{"compound": "ScRu4Sn3", "space_group": "No. 229", "method": "r2SCAN", "net magnetic moment μ [Bohr magnetons per atom]": 0.00}
{"compound": "Sn2O3", "space_group": "No. 148", "method": "r2SCAN+rVV10", "net magnetic moment μ [Bohr magnetons per atom]": 0.00}
{"compound": "Hg2ZnS3", "space_group": "No. 36", "method": "r2SCAN", "net magnetic moment μ [Bohr magnetons per atom]": 0.00}
{"compound": "RbCaSb", "space_group": "P4/nmm", "method": "r2SCAN", "net magnetic moment μ [Bohr magnetons per atom]": 0.00}
{"compound": "Sc4Se3S2", "space_group": "No. 12", "method": "r2SCAN", "net magnetic moment μ [Bohr magnetons per atom]": 0.00}
{"compound": "Zn2PBr", "space_group": "No. 122", "method": "HSE06", "net magnetic moment μ [Bohr magnetons per atom]": 0.00}
{"compound": "Ba4CeMn3O12", "space_group": "No. 166", "method": "r2SCAN+U", "net magnetic moment μ [Bohr magnetons per atom]": 0.00}
{"compound": "LiNdCl4", "space_group": "I41/a", "method": "r2SCAN+rVV10", "remark": "4f moments left out", "net magnetic moment μ [Bohr magnetons per atom]": 0.00}
{"compound": "NdScBr3", "space_group": "C2/m", "method": "r2SCAN+rVV10", "remark": "4f moments left out", "net magnetic moment μ [Bohr magnetons per atom]": 0.00}
{"compound": "AgZn2InTe4", "space_group": "I-4", "method": "r2SCAN", "net magnetic moment μ [Bohr magnetons per atom]": 0.00}
{"compound": "Ca2ScPt7As3", "space_group": "I-4m2", "method": "r2SCAN", "net magnetic moment μ [Bohr magnetons per atom]": 0.00}
{"compound": "Ba2AsCl", "space_group": "No. 166", "method": "HSEsol", "net magnetic moment μ [Bohr magnetons per atom]": 0.00}
{"compound": "AgAlP2Se6", "space_group": "No. 5", "method": "r2SCAN+rVV10", "net magnetic moment μ [Bohr magnetons per atom]": 0.00}
{"compound": "Ag2InF6", "space_group": "No. 136", "method": "r2SCAN", "net magnetic moment μ [Bohr magnetons per atom]": 0.11}
{"compound": "V3Al2B2", "space_group": "No. 65", "method": "r2SCAN", "net magnetic moment μ [Bohr magnetons per atom]": 0.00}
{"compound": "TaNbMo", "space_group": "No. 42", "method": "r2SCAN+rVV10", "net magnetic moment μ [Bohr magnetons per atom]": 0.00}